When N incorporated on the O sublattice (N_O) in wurtzite zinc oxide [#186] (charge +2, spin 1/2, about Cs symmetry, nucleus: O with 1 N at 1.36 Å and 1 Zn at 2.00 Å, 1.36 Å from the atom with the most spin) is calculated with r2SCAN on HSE06 geometries (remark: this charge is never the stable one), the electric quadrupole interaction constant eQV_zz/h of O-17 is -11.0 MHz and the ∫(ρ↑ − ρ↓) dV over the atom's Voronoi cell is 0.333 electrons.
When Re incorporated on the Ga sublattice (Re_Ga) in InGaZnO4 (IGZO) [#10] (Ga and Zn ordered in rows, charge +3, spin 1/2, about Cs symmetry, nucleus: O with 1 Re at 1.81 Å and 2 Zn at 2.11 to 2.12 Å, 1.81 Å from the atom with the most spin) is calculated with r2SCAN on HSE06 geometries, the electric quadrupole interaction constant eQV_zz/h of O-17 is 6.07 MHz and the ∫(ρ↑ − ρ↓) dV over the atom's Voronoi cell is 0.117 electrons.
When the N–As complex (N_O–As_Si) in alpha-quartz silica [#154] (charge -1, spin 1/2, about C1 symmetry, nucleus: O with 1 Si at 1.60 Å and 1 As at 1.95 Å, 1.95 Å from the atom with the most spin) is calculated with r2SCAN on HSE06 geometries (remark: this charge is never the stable one; the sign means little, as η is near 1), the electric quadrupole interaction constant eQV_zz/h of O-17 is -4.56 MHz.
We ran r2SCAN on HSE06 geometries on the vacancy–N complex (V_Ga–N_O) in β-gallium oxide (charge +3, spin 1/2, on the Ga site with 4 O at a mean 1.84 Å and the O site with 3 Ga at a mean 1.91 Å, about Cs symmetry, nucleus: O with 3 Ga at 1.86 to 1.92 Å, 3.89 Å from the atom with the most spin) and found that its electric quadrupole interaction constant eQV_zz/h of O-17 is 5.92 MHz and its ∫(ρ↑ − ρ↓) dV over the atom's Voronoi cell is 0.010 electrons.
When a vacancy of Al in α-Al2O3 [R-3c] (charge +2, spin 3/2, about C1 symmetry, nucleus: O with 4 Al at 1.88 to 2.04 Å, 5.12 Å from the atom with the most spin) is calculated with PBEsol on HSE06 geometries (remark: a lower, rearranged state exists; the state is in doubt; the sign means little, as η is near 1), the electric quadrupole interaction constant eQV_zz/h of O-17 is -1.45 MHz.
When Cu incorporated on the Zr sublattice (Cu_Zr) in monoclinic zirconia [#14] (charge +1, spin 1, about C1 symmetry, nucleus: O with 1 Cu at 1.80 Å and 2 Zr at 2.10 to 2.23 Å, 2.6 Å from the atom with the most spin) is calculated with r2SCAN on HSE06 geometries (remark: a lower, rearranged state exists), the electric quadrupole interaction constant eQV_zz/h of O-17 is -7.40 MHz and the ∫(ρ↑ − ρ↓) dV over the atom's Voronoi cell is 0.054 electrons.
When the vacancy–F complex (V_In–F_O) in bixbyite indium oxide [#206] (charge -1, spin 1/2, on the In site with 6 O at a mean 2.19 Å, about C1 symmetry, nucleus: O with 3 In at 2.10 to 2.11 Å, 2.99 Å from the atom with the most spin) is calculated with r2SCAN on HSE06 geometries (remark: this charge is never the stable one), the electric quadrupole interaction constant eQV_zz/h of O-17 is 3.51 MHz and the ∫(ρ↑ − ρ↓) dV over the atom's Voronoi cell is 0.053 electrons.
We ran DD-PBE0 on HSE06 geometries on a Ta interstitial (Ta_i) in m-hafnium oxide (charge +2, spin 1/2, about C1 symmetry, nucleus: O with 1 Ta at 2.12 Å and 4 Hf at 2.13 to 2.44 Å, 2.12 Å from the atom with the most spin) (remark: the sign means little, as η is near 1) and found that its electric quadrupole interaction constant eQV_zz/h of O-17 is 2.00 MHz.
When a N interstitial (N_i) in ordered Hf0.5Zr0.5O2 [#7] (polar orthorhombic phase, Hf and Zr in alternate (001) planes, charge -2, spin 1/2, about C1 symmetry, nucleus: O with 1 Zr at 2.05 Å and 2 Hf at 2.06 to 2.19 Å, 2.44 Å from the atom with the most spin) is calculated with r2SCAN on HSE06 geometries (remark: this charge is never the stable one), the electric quadrupole interaction constant eQV_zz/h of O-17 is 1.10 MHz and the ∫(ρ↑ − ρ↓) dV over the atom's Voronoi cell is 0.045 electrons.
When the vacancy–vacancy complex (V_O–V_Hf) in zircon-type hafnium silicate (charge -3, spin 1/2, about Cs symmetry, nucleus: O with 1 Si at 1.63 Å and 2 Hf at 2.12 to 2.26 Å, 1.63 Å from the atom with the most spin, mean of 2 alike) is calculated with r2SCAN on HSE06 geometries, the electric quadrupole interaction constant eQV_zz/h of O-17 is -2.83 MHz and the ∫(ρ↑ − ρ↓) dV over the atom's Voronoi cell is 0.058 electrons.
When an Y-site vacancy (V_Y) in cubic yttrium oxide (charge +1, spin 1, on the Y site with 6 O at a mean 2.28 Å, about C1 symmetry, nucleus: O with 1 O at 1.32 Å and 2 Y at 2.58 to 2.62 Å, 3.84 Å from the atom with the most spin, mean of 2 alike) is calculated with PBEsol on HSE06 geometries (remark: the state is in doubt; the sign means little, as η is near 1), the electric quadrupole interaction constant eQV_zz/h of O-17 is 13.6 MHz.
When a vacancy of Mg next to interstitial H in MgO [Fm-3m] (charge 0, spin 1/2, about C4v symmetry, nucleus: O with 6 Mg at 2.08 to 2.15 Å, 2.94 Å from the atom with the most spin, mean of 4 alike) is calculated with r2SCAN on HSE06 geometries (remark: HSE06, which gave the structure, may spread the hole too far), the electric quadrupole interaction constant eQV_zz/h of O-17 is -0.75 MHz and the ∫(ρ↑ − ρ↓) dV over the atom's Voronoi cell is 0.035 electrons.
We ran r2SCAN on HSE06 geometries on O on C's site in C [Fd-3m] (charge +1, spin 1/2, about C3v symmetry, nucleus: O with 3 C at 1.53 Å, part of the defect, 2.11 Å from the atom with the most spin) and found that its electric quadrupole interaction constant eQV_zz/h of O-17 is 12.9 MHz and its ∫(ρ↑ − ρ↓) dV over the atom's Voronoi cell is 0.083 electrons.
When a Ge-site vacancy (V_Ge) in alpha-quartz germanium dioxide [#152] (charge -1, spin 1/2, about C1 symmetry, nucleus: O with 2 Ge at 1.74 to 1.75 Å, 2.87 Å from the atom with the most spin) is calculated with r2SCAN on HSE06 geometries (remark: this charge is never the stable one), the electric quadrupole interaction constant eQV_zz/h of O-17 is -7.34 MHz and the ∫(ρ↑ − ρ↓) dV over the atom's Voronoi cell is 0.021 electrons.